Computed values

* yttrium ruthenium gallium boride (YRu2Ga2B) (space group P4/mmm), point defect Cu(Ru), 1-in-8 replacement: PBEsol D(E) averaged from about 0.4 eV below to about 0.4 eV above EF 0.417 states/eV per atom
* Ca2CuO3 (space group Immm), Zr substituting for Ca, 1 in 10: HSE06 D(E) averaged from about 0.4 eV below to about 0.4 eV above EF 0.136 states/eV per atom
* silver copper tin sulfide (Ag2CuSnS4) (space group I-4), point defect As(S), 25% As-doped: PBEsol D(E) averaged from about 0.4 eV below to about 0.4 eV above EF 0.491 states/eV per atom
* Ga4N3P (space group R3m), point defect Vac(Ga) (q = 0) (site 2 of 4), 32 atoms per supercell: OFR2 D(E) averaged from about 0.4 eV below to about 0.4 eV above EF 0.204 states/eV per atom
* Sc2Ru12P7 (space group P-6), neutral Sc vacancy (15-fold site), 42-atom cell: HSEsol D(E) averaged from about 0.4 eV below to about 0.4 eV above EF 0.381 states/eV per atom
* intermetallic NbRuAu (space group Cmcm): PBEsol D(E) averaged from about 0.4 eV below to about 0.4 eV above EF 0.565 states/eV per atom
* CoPtNi6 (space group P-6m2), neutral Pt-on-Ni antisite (site 2 of 2), 24-atom cell: HISS (remark: doubtful: the cells may be in different spin or electronic states, so their differences needn't come from the stated change) D(E) averaged from about 0.4 eV below to about 0.4 eV above EF 0.225 states/eV per atom, spin polarisation in the vicinity of the Fermi level -9.98 %, cell spin magnetic moment 22.33 μ_B, highest spin moment of any atom 1.945 μ_B
* intermetallic Au3Ag9Sn4 (space group P3m1), point defect Pd(Ag) (site 4 of 9), 11.1% Pd-doped: PBEsol D(E) averaged from about 0.4 eV below to about 0.4 eV above EF 0.345 states/eV per atom
* yttrium bismuth oxide (Y2BiO2) (space group I4/mmm), point defect W(Bi), 1-in-5 replacement: SG4 D(E) averaged from about 0.4 eV below to about 0.4 eV above EF 0.391 states/eV per atom
* Mg3Sc3Rh2 (space group P-62m), neutral Mg vacancy, 24-atom cell: r²SCAN D(E) averaged from about 0.4 eV below to about 0.4 eV above EF 0.667 states/eV per atom
* L21 NbCo2Al, point defect Bi(Co), 1-in-16 replacement: r²SCAN D(E) averaged from about 0.4 eV below to about 0.4 eV above EF 0.268 states/eV per atom, spin polarisation in the vicinity of the Fermi level 63.45 %, cell spin magnetic moment 17.97 μ_B, highest spin moment of any atom 1.349 μ_B
* intermetallic Ta3Cr (space group P4/mmm): LDA (VWN) D(E) averaged from about 0.4 eV below to about 0.4 eV above EF 1.152 states/eV per atom
* yttrium scandium iridium telluride (Y3Sc3IrTe2) (space group P31m), point defect Vac(Sc) (q = 0), 27 atoms per supercell: PBEsol D(E) averaged from about 0.4 eV below to about 0.4 eV above EF 0.912 states/eV per atom
* intermetallic HfMnPd6 (space group P4/mmm), point defect Pd(Mn) (q = 0), 32 atoms per supercell: TM D(E) averaged from about 0.4 eV below to about 0.4 eV above EF 0.795 states/eV per atom, spin polarisation in the vicinity of the Fermi level 1.82 %, cell spin magnetic moment 12.86 μ_B, highest spin moment of any atom 4.009 μ_B
* magnesium palladium antimonide (Mg3Pd4Sb) (space group R-3m), point defect Vac(Mg) (q = 0) (8-fold site), 32 atoms per supercell: HSE06 D(E) averaged from about 0.4 eV below to about 0.4 eV above EF 0.236 states/eV per atom
* Pt2Pd4GeSi2 (space group P1): r2SCAN+D3(BJ)+SOC D(E) averaged from about 0.4 eV below to about 0.4 eV above EF 0.212 states/eV per atom
* intermetallic Nb2Ga (space group I4/mmm): WC D(E) averaged from about 0.4 eV below to about 0.4 eV above EF 0.881 states/eV per atom
* YC2 (space group C2/m): r2SCAN+rVV10 D(E) averaged from about 0.4 eV below to about 0.4 eV above EF 0.113 states/eV per atom
* tantalum titanium vanadium carbide (Ta3Ti2VC6) (space group P-1), point defect Nb(Ta) (site 2 of 2), 1-in-6 replacement: AM05 D(E) averaged from about 0.4 eV below to about 0.4 eV above EF 0.353 states/eV per atom
* In4SbSe3 (space group I4/mmm): r²SCAN D(E) averaged from about 0.4 eV below to about 0.4 eV above EF 0.322 states/eV per atom
* ScAl2Si (space group P4/mmm), In substituting for Al, 1 in 16: HSE06 D(E) averaged from about 0.4 eV below to about 0.4 eV above EF 0.326 states/eV per atom
* 2H-tantalum disulfide (space group P63/mmc), point defect Cd(Ta), 1-in-8 replacement: rVV10 D(E) averaged from about 0.4 eV below to about 0.4 eV above EF 0.582 states/eV per atom
* beta-Cr2N (space group P-31m), As substituting for N (site 1 of 2), 11.1% As: M11-L D(E) averaged from about 0.4 eV below to about 0.4 eV above EF 0.827 states/eV per atom
* intermetallic Pt3Cu5 (space group Cmmm): PBEsol D(E) averaged from about 0.4 eV below to about 0.4 eV above EF 0.727 states/eV per atom